Compound  Method  Result
Al(CH3CH(CH2)CH3)(N(CH3)2) adsorbed on Al-terminated γ-TiAl(110)  rev-vdW-DF2  shortest bond from adsorbate Al to surface Ti 2.71 Å; shortest bond from adsorbate Al to surface Al 2.79 Å; shortest bond from adsorbate N to surface Al 2.00 Å; Al-C bond length within the adsorbate 2.00 Å; longest C-C bond length within the adsorbate 1.54 Å; Al-N bond length within the adsorbate 2.01 Å
Al(CH3CH(CH3)O)I surface species on Al3Ti(110) cut so that Al forms the outermost layer  rev-vdW-DF2  shortest bond from adsorbate Al to surface Ti 2.60 Å; shortest bond from adsorbate Al to surface Al 2.78 Å; shortest bond from adsorbate O to surface Al 1.92 Å; C-C bond length within the adsorbate 1.52 Å; Al-O bond length within the adsorbate 1.85 Å; C-O bond length within the adsorbate 1.47 Å